First-principles data

We ran TASK on vacant O site near the boundary between HfO<sub>2</sub> and GaAs(110) (d = 2.0 Å from interface 1 (upper GaAs(110)/a-HfO<sub>2</sub> interface) into amorphous HfO<sub>2</sub>, coordinated by 3 Hf) (remark: one site in one model; a metastable level in HSE06; the glass itself may hold the carrier; the same calculation in HSE06 missed its lab check) and found that its defect transition level (0/-1) above E<sub>V</sub> of GaAs is 1.48 eV.